Calculated properties

formula, system, theory, remark, "log10 of the site-normalised net rate (s⁻¹) at 150 °C, parallel reactions not considered", "log10 of the site-normalised net rate (s⁻¹) at 250 °C, parallel reactions not considered", "log10 of the site-normalised net rate (s⁻¹) at 350 °C, parallel reactions not considered", "log10 of the site-normalised net rate (s⁻¹) at 450 °C, parallel reactions not considered"
"dehydrated surface of amorphous SiO2 bearing strained, exposed Si centers and 1.4 free OH groups per square nanometer", "reaction C4H9S* → C4H8 + SH* at a full inhibitor layer of butanethiol (bound by BuSH → C4H9S* + H*; 0.7 per nm²), 1.45 nm² periodic slab model", transition-state theory on HSE06-D3(BJ)//r2SCAN+rVV10, r2SCAN+rVV10 missed its lab check on layers' densities and losses; one patch of a glass that a learned potential made; the slab has a lower form, -14.4, -8.9, -5.1, -2.4
a-Al2O3 with an OH site density of 7.2 sites/nm², "reaction SiMe2(nBu)(NMe2) → SiMe2(nBu)* + NMe2* (SiMe2(nBu)(NMe2) = butyl(dimethylamino)dimethylsilane), 2.22 nm² surface unit cell, gas-phase pressure of 10 Pa", transition-state theory on rev-vdW-DF2//r2SCAN+rVV10, "this method missed its lab check on sticking probabilities; one patch of a glass that a learned potential made; the product can fall back, so it assumes a further step that takes 1 s; the slab has a lower form; with estimated vibrations", -20.3, -19.8, -19.5, -19.2